At the hybrid DFT (HSE06) level, Na2LiInBr4Cl2 (space group P1) (remark: doubtful: it includes the strain energy of another functional's geometry) shows an energy of mixing from Na2LiInBr6 and Na2LiInCl6 in the R3 structure of 0.591 meV/atom.